{"compound": "Li2NbBiO6", "space_group": "R3", "system": "uniaxial strain ∥ [1-100]: -0.8%", "method": "HSE06@PBE", "calculated direct gap Eg,dir [eV]": 3.022}
{"compound": "cubic perovskite cesium lead bromide", "system": "pressure: 2 GPa", "method": "PBE+D3(BJ)", "calculated direct gap Eg,dir [eV]": 1.286}
{"compound": "HfSnS4", "system": "two-dimensional structure, +3% uniaxial strain along the shortest lattice vector", "method": "DFT-LDA", "calculated direct gap Eg,dir [eV]": 0.744}
{"compound": "ordered Sc0.4In0.2Al0.4N", "space_group": "R3m", "method": "DFT (PBE)", "calculated direct gap Eg,dir [eV]": 1.719}
{"compound": "CdZnGe4O10", "space_group": "Amm2", "system": "-2.4% biaxial strain in the (001) plane", "method": "r2SCAN meta-GGA", "calculated direct gap Eg,dir [eV]": 2.055}
{"compound": "potassium chloride", "method": "DFT (PBE)", "calculated direct gap Eg,dir [eV]": 5.083, "measured": "band gap 8.4 eV (rocksalt)"}
{"compound": "8H-zinc sulphide", "method": "PBE+D3", "calculated direct gap Eg,dir [eV]": 2.106, "measured": "band gap 3.83 eV (8H)"}
{"compound": "cesium fluorosilicate", "space_group": "Fm-3m", "system": "uniaxial strain ∥ [111]: +1%", "method": "DFT (PBEsol)", "calculated direct gap Eg,dir [eV]": 7.181}